DFT results

## LiMn3S4F2 (P-3m1), -2% uniaxial strain along [11-20]
HSE06 hybrid DFT results
net magnetic moment: 1.20 μB per atom

## CuInTe2 (I-42d), -3% uniaxial strain along [100], other dimensions held
PET-OMAD-S (machine-learned potential) results
energy relative to the unstrained cell: 5.385 meV/atom
uniaxial stress, positive in tension: -1.959 GPa